Calculated properties

Task: estimate the r²SCAN result for hexagonal GaN (P63mc) in which Cl substitutes for 1.39% of the N (dopant concentration 6.1×10²⁰ cm⁻³) (non-SOC calculation, ordered array of neutral impurities, host at its undoped r2SCAN lattice constants) (remark: not checked against measurements).
Answer: Ω_cell × rms electron–dopant matrix element Mkk′ for k and k′ 0.40 Å⁻¹ apart at 0.65 eV from the band edge 140 eV Å³

Q: What does LAK on r²SCAN geometries give for InGaZnO₄ (space group R3m) doped with 1.4×10²¹ cm⁻³ Sc on 11.1% of the In sites (crystal with separate Ga and Zn layers, neutral dopants in a periodic supercell, undoped r2SCAN lattice parameters, without SOC) (remark: not checked against measurements)?
A: The Ω_cell × rms electron–dopant matrix element Mkk′ for k and k′ 0.73 Å⁻¹ apart at 1.51 eV from the band edge is 42 eV Å³.